DFT results

crystal & method & remark & saddle-point energy with respect to the gaseous reactant [eV] \\
\hline
the reaction SiH4* → SiH3* + H* on Mo(321) & optB88-vdW//rev-vdW-DF2 & the same calculation in rev-vdW-DF2 missed its lab check; the path may rise further; it probably has a faster way to split; only an estimate, as no saddle converged; a reactant or product has no intact minimum & -1.98 \\